Calculations on a C atom (bonded to 3 H and Ga; one of 3 alike) of intact adsorbed GaMe3 on β-Si3N4(0001) with 6.0 NH2 and 6.0 NH per nm² (coverage 0.67 per nm²) with PBEsol ΔSCF on r²SCAN+rVV10 geometries (remark: not checked against measurements) yield a C 1s BE shift relative to C coordinated to 3 H and one Ga in trimethylgallium (TMG) vapor of -2.41 eV. Calculations on a C atom (in C12H31N4W; bonded to 3 H and C; one of 6 alike) of reacted W(NtBu)2(NMe2)2 (turned into C12H31N4W (with H from the slab, on O)) on a-Al2O3 with OH coverage of 7.2 nm⁻² (coverage 0.45 per nm²) with HSE06 ΔSCF on r²SCAN+rVV10 geometries (remark: not checked against measurements; one small patch, and a learned potential made the glass; the surface is metastable, as it has a lower form; other products may be lower) yield a core-level C 1s binding-energy shift (relative to C bonded to 3 H and C in gaseous W(NtBu)2(NMe2)2) of 0.39 eV. Calculations on a C atom (bonded to 3 F and C; C-F 1.34 to 1.35 Å, C-C 1.53 Å) of intact adsorbed hexafluoroacetylacetone (enol) on adsorbate-free Ir(111) (coverage 0.98 per nm²) with RPBE ΔSCF on r²SCAN+rVV10 geometries (remark: not checked against measurements) yield a core-level C 1s binding-energy shift (relative to C bonded to 3 F and C in gaseous Hhfac, 1.32, 1.34, 1.35 and 1.54 Å from its heavy neighbours, after adding the adsorbate-free surface's work function) of -2.24 eV. Calculations on a C atom (in C4H8O; bonded to H, O and C, and to C of the surface) of reacted butanal (turned into C5H11O (with CH3 from the slab, on Si)) on low-cristobalite SiO2 (101) facet carrying trimethylsilyloxy groups at 2.4/nm² and OH at 2.4/nm² (coverage 0.61 per nm²) with r²SCAN ΔSCF on r²SCAN+rVV10 geometries (remark: not checked against measurements; one of several forms of this termination; other products may be lower) yield a core-level C 1s binding-energy shift (relative to C bonded to H, O and C in gaseous butanal) of -2.57 eV, an initial-state part of the C 1s shift (relative to C bonded to H, O and C in gaseous butanal) of -1.09 eV and a final-state (screening) part of the C 1s shift (relative to C bonded to H, O and C in gaseous butanal) of -1.48 eV. Calculations on a C atom (in C6H16HfN2; bonded to 2 H, N and C; one of 2 alike) of the adsorbed product of the step O-H* + O-Hf(NEtMe)3* → (O)2Hf(NEtMe)2* + HNEtMe (earlier: Hf(NEtMe)4 binds at O-H and loses NEtMe as HNEtMe) on Si(100)-(2×1):H,OH with one of each on every dimer and all OH along the same edge of the row (coverage 0.85 per nm²) with r²SCAN ΔSCF on r²SCAN+rVV10 geometries (remark: not checked against measurements; the product may have lower forms) yield an EB(C 1s) − EB(C 1s of C bonded to 2 H, N and C in gas-phase Hf(NEtMe)4) of -0.54 eV, an initial-state part of the C 1s shift (relative to C bonded to 2 H, N and C in gaseous Hf(NEtMe)4) of 0.46 eV and a final-state (screening) part of the C 1s shift (relative to C bonded to 2 H, N and C in gaseous Hf(NEtMe)4) of -1.00 eV. With r²SCAN ΔSCF, we obtain for interstitial H in 4H-SiC (P63mc) (4H polytype, charge +1, atom: C with 1 H at 1.11 Å and 4 Si at 1.94 to 2.01 Å, 1.1 Å from the defect) (remark: such values missed their lab check; it made C-H's shift too negative) a carbon 1s core-electron binding energy minus its value at the same site in the defect-free lattice of 1.63 eV and a C 1s binding energy minus its site-averaged value in the defect-free lattice of 1.61 eV. With HSE06 ΔSCF on r²SCAN+rVV10 geometries, we obtain for a C atom (in C3H8N; bonded to 3 H and N) of the adsorbed product of the step Hf(NEtMe)4 → Hf(NEtMe)3* + NEtMe* on pristine (-111) facet of m-HfO2 (coverage 0.76 per nm²) (remark: not checked against measurements; the product may have lower forms) a C 1s binding energy shift vs. C bound to 3 H and N in gaseous TEMAH of -0.66 eV. Calculations on a C atom (bonded to 2 H and 2 C; C-C 1.52 Å) of intact adsorbed BuSH on adsorbate-free Rh(111) (coverage 1.01 per nm²) with RPBE ΔSCF on r²SCAN+rVV10 geometries (remark: not checked against measurements; at best metastable, as a reacted form is lower) yield a core-level C 1s binding-energy shift (relative to C bonded to 2 H and 2 C in gaseous BuSH, 1.52 and 1.53 Å from its heavy neighbours, after adding the adsorbate-free surface's work function) of -1.10 eV. With r²SCAN ΔSCF on r²SCAN+rVV10 geometries, we obtain for a C atom (bonded to O and Co; C-O 1.14 Å, C-Co 1.76 Å; one of 5 alike) of intact adsorbed dicobalt hexacarbonyl tert-butylacetylene on InGaZnO4 (amorphous, bare surface) (coverage 0.86 per nm²) (remark: not checked against measurements; one small patch, and a learned potential made the glass; less sure, as electrons probably drifted into a level that the hole pulls down) a core-level C 1s binding-energy shift (relative to C bonded to O and Co in gaseous CCTBA) of -0.11 eV and a final-state (screening) part of the C 1s shift (relative to C bonded to O and Co in gaseous CCTBA) of -0.80 eV. With r²SCAN ΔSCF, we obtain for interstitial H in C (Fd-3m) (charge -1, atom: C with 1 H at 1.16 Å and 3 C at 1.47 Å, 1.2 Å from the defect) (remark: such values missed their lab check; it made C-H's shift too negative) a binding-energy shift of the C 1s photoemission peak from its position in the defect-free material of -3.92 eV. Calculations on a C atom (in C2H6N; bonded to 3 H and N; C-N 1.47 Å) of the adsorbed product of the step SiMe3(NMe2) → SiMe3* + NMe2* on O(2×2)/Ru(0001) surface with hcp-site O at 1/4 ML coverage (coverage 0.99 per nm²) with PBEsol ΔSCF on r²SCAN+rVV10 geometries (remark: not checked against measurements; the product may have lower forms) yield a C 1s core-level shift vs. C bound to 3 H and N in gas-phase DMATMS after adding the work function of the adsorbate-free surface of -0.73 eV. Calculations on a C atom (bonded to 4 Si at 1.86 to 1.90 Å; 3.1 Å from the defect's centre; 6.4 Å into the 4H-SiC from the interface at the Si face (0001) of 4H-SiC) at Si on C's site (charge 0; 6.4 Å into the 4H-SiC from the interface at the Si face (0001) of 4H-SiC) in a stack of SiO2 on the polar faces of 4H-SiC with HSE06 ΔSCF (remark: atoms' shifts narrowly missed their lab check; one small model of the interface) yield a C 1s BE shift vs. the same atom without the defect of -0.05 eV. Calculations on a C atom (bonded to 3 H and C; one of 3 alike) of intact adsorbed NEt3 on bare Mo(110) (coverage 0.89 per nm²) with r²SCAN ΔSCF on r²SCAN+rVV10 geometries (remark: not checked against measurements; the hole is probably overscreened in this small cell; a charge-transfer final state, so the main line may lie higher) yield a core-level C 1s binding-energy shift (relative to C bonded to 3 H and C in gaseous NEt3, after adding the adsorbate-free surface's work function) of 0.03 eV and a final-state (screening) part of the C 1s shift (relative to C bonded to 3 H and C in gaseous NEt3, after adding the adsorbate-free surface's work function) of -1.76 eV. Calculations on C on S's site next to C on S's site in 2H-WS2 (P63/mmc) (2H polytype, at the measured lattice, charge -2, atom: C with 1 C at 1.74 Å and 3 W at 2.03 Å, part of the defect) with HSE06 ΔSCF on r²SCAN geometries (remark: such values missed their lab check) yield a C 1s core-level binding energy shift relative to substitutional C on the S site in charge state -2 of 0.87 eV. With r²SCAN ΔSCF on r²SCAN+rVV10 geometries, we obtain for a C atom (in C5H3F6O2; bonded to 2 C and O) of reacted hexafluoroacetylacetone (enol) (turned into C5H3F6O2 (with H from the slab, on Si)) on Si0.5Ge0.5(100)-(2×1), with one H on each dimer atom (coverage 0.82 per nm²) (remark: not checked against measurements; one random arrangement of the alloy; other products may be lower) a C 1s core-level shift (CLS) with respect to the C atom of the free Hhfac molecule that is bonded to O and 2 C and lies 1.31, 1.36 and 1.52 Å from its heavy neighbours of -2.71 eV, an initial-state part of the C 1s shift (relative to C bonded to O and 2 C in gaseous Hhfac, 1.31, 1.36 and 1.52 Å from its heavy neighbours) of -1.49 eV and a final-state (screening) part of the C 1s shift (relative to C bonded to O and 2 C in gaseous Hhfac, 1.31, 1.36 and 1.52 Å from its heavy neighbours) of -1.22 eV. Calculations on a C atom (in C4H12N, which has no bond to the surface; bonded to 2 H, N and C) of reacted BuNH2 (turned into C4H12N (with H from the slab, with no bond to the surface)) on O-terminated TiN(111) (1 ML of O on the sites of the next N layer, with H on one third of the O atoms) (coverage 1.08 per nm²) with RPBE ΔSCF on r²SCAN+rVV10 geometries (remark: not checked against measurements; an idealized termination; other products may be lower; a charge-transfer final state, so the main line may lie higher) yield a core-level C 1s binding-energy shift (relative to C bonded to 2 H, N and C in gaseous BuNH2, after adding the adsorbate-free surface's work function) of 0.05 eV.